Simulation summary

Compound & Space group & System & Method & Remark & Result \\
\hline
SnGe2SeTe2 & Cm & -0.75% uniaxial strain along [010] & r²SCAN & - & cell volume per atom 28.3 Å^3/atom \\
monoclinic Co6CuAu & P2/m, #10 & - & r²SCAN & - & avg. NN distance at the Co site (12 neighbors) 2.559 Å \\
rhombohedral Ca2AuO2Cl & R-3m, #166 & biaxially strained by -2% in the (0001) plane & LDA & - & cell volume per atom 17.2 Å^3/atom \\
Se2S & P21 & -1.2% biaxial strain in the (001) plane & HSE06+D3 & - & cell volume per atom 29.1 Å^3/atom \\
triclinic C10H12As2 & P-1, #2 & - & r2SCAN+rVV10 & doubtful: it includes the strain energy of another functional's geometry & E_form 0.03 eV atom⁻¹ \\
trigonal SnPtS4 & P3m1, #156 & biaxially strained by -2% in the (0001) plane & B3LYP & - & computed minimum direct band gap 2.771 eV \\
tetragonal MgPdBN & P4/nmm, #129 & - & PET-OMat-S (machine-learned potential) & - & lowest optical phonon frequency at Γ (imaginary shown as negative) -169.5 cm⁻¹ \\
trigonal Ca2BiI & P3m1, #156 & - & LDA & - & C11 45.60 GPa; C12 19.46 GPa; C13 20.94 GPa; C33 53.75 GPa; C44 -1.39 GPa \\
orthorhombic HfNiGe2 & Pmn21, #31 & biaxially strained by -1.5% in the (100) plane & GGA-PBEsol & - & average DOS within approximately ±0.2 eV of the Fermi level 0.377 states/eV per atom; E_strain 4.278 meV per atom; avg. in-plane stress (+ = tension) -2.779 GPa \\
C6H6O7 & P212121 & at 1.5 GPa & LDA & doubtful & electron effective mass m* 5.33 m₀ \\
monoclinic AgAu3Pb & C2/c, #15 & - & r²SCAN & doubtful: it relaxed to a cell whose proportions differ from the given one's by over 8% & cell volume per atom 19.8 Å^3/atom \\
rhombohedral PbNiC2O6 & R-3m, #166 & - & GGA-PBEsol & - & magnetization M 0.20 μB/atom \\
trigonal Cd5NiO6 & P31m, #157 & - & SevenNet-l3i5 (machine-learned potential) & - & C44 18.57 GPa; Poisson's ratio (Voigt–Reuss–Hill average) 0.421; longitudinal wave velocity of the polycrystalline aggregate 4.531 km/s; v_t (polycrystal) 1.669 km/s; θ_D from the mean sound velocity 222.4 K \\
orthorhombic Co3Ni3GeSi5 & Pmm2, #25 & biaxially strained by -1.5% in the (001) plane & GGA-PBEsol & - & cell parameter a 2.821 Å; unit cell dimension b 3.297 Å; cell parameter along the c axis 14.34 Å; crystallographic density D_x 7.047 g/cm³; mean nearest-neighbour (NN) spacing 2.329 Å; shortest Ge nearest-neighbour distance 2.327 Å \\
tetragonal ordered Mg0.5Zn0.5S & P-4m2, #115 & biaxially strained by +1.5% in the (001) plane, cell otherwise fixed & GW (G0W0 from HSE06) & - & computed minimum direct band gap 4.468 eV \\
Lu2C2N4O & C2/c & - & HSE & - & computed band gap 4.94 eV \\
monoclinic C5Cl3MnO5Sn & P21/c, #14 & biaxially strained by +2% in the (001) plane & r²SCAN & - & electron effective mass m* 1.97 m₀ \\
tetragonal NiCoAl2 & P4/mmm, #123 & - & LDA+SOC & - & average DOS within approximately ±0.2 eV of the Fermi level 0.673 states/eV per atom; maximum spin magnetic moment on a single atom 0.139 Bohr magnetons; largest single-atom μ_orb (magnitude) 0.006 Bohr magnetons \\
tetragonal Bi2Se2Te & I4/mmm, #139 & - & LDA & - & average DOS within approximately ±0.2 eV of the Fermi level 0.350 states/eV per atom \\
rhombohedral FeZnPb2O6 & R3, #146 & +3% strain along [0001], no Poisson relaxation & SOGGA & - & average DOS within approximately ±0.2 eV of the Fermi level 0.252 states/eV per atom; spin polarization around the Fermi energy -25.92 %; maximum spin magnetic moment on a single atom 3.701 Bohr magnetons \\
Ag2CuNTe4 & P-421m & - & HSE & - & computed band gap 0.00 eV \\
tetragonal RePt6Zn & P4/mmm, #123 & - & r²SCAN & - & crystallographic density D_x 19.72 g/cm³; mean nearest-neighbour (NN) spacing 2.745 Å; cell parameter a 3.912 Å; cell parameter along the c axis 7.825 Å; avg. NN distance at the Re site (12 neighbors) 2.747 Å \\
tetragonal Tl2MgBr2Cl2 & I4/mmm, #139 & - & r²SCAN & - & cell volume per atom 29.4 Å^3/atom \\
orthorhombic CsMg3CdAs3 & Pmm2, #25 & - & EV93 & - & computed band gap 1.46 eV \\
triclinic ordered FeSi4As1.5P2.5 & P1, #1 & P1-ordered, unlike-pair fraction 58% & GGA-PBEsol & - & cell volume per atom 16.3 Å^3/atom \\
tetragonal Ti4RuAu & P4/mmm, #123 & keeping the Zr4RuAu lattice & AM05 & - & average DOS within approximately ±0.2 eV of the Fermi level 0.847 states/eV per atom \\
trigonal Ti2MnF9 & P-3m1, #164 & - & r²SCAN & - & magnetization M 0.50 μB/atom \\
tetragonal Nb2Co3Al & P4/mmm, #123 & biaxially strained by +4.5% in the (110) plane & optB86b-vdW & - & average DOS within approximately ±0.2 eV of the Fermi level 0.922 states/eV per atom \\
orthorhombic NiSeO4 & Cmcm, #63 & - & PBEsol+DMFT & not the ground state & largest screened d-shell local moment in the paramagnetic phase 1.872 Bohr magnetons; largest instantaneous d-shell moment m_inst 1.909 Bohr magnetons \\
orthorhombic GdCoPbSi2 & Aem2, #39 & - & GGA-PBEsol & - & computed band gap 0.00 eV \\
tetragonal MgAu2SiS4 & I-42m, #121 & - & GGA-PBEsol & without LO-TO splitting & maximum zone-center phonon frequency (no LO-TO splitting) 475 cm⁻¹ \\
trigonal Ta2Re7 & P-3m1, #164 & - & GGA-PBEsol & - & C33 516.8 GPa; C44 136.2 GPa; Poisson's ratio (Voigt–Reuss–Hill average) 0.321; longitudinal wave velocity of the polycrystalline aggregate 5.084 km/s; v_t (polycrystal) 2.611 km/s; θ_D from the mean sound velocity 351.2 K \\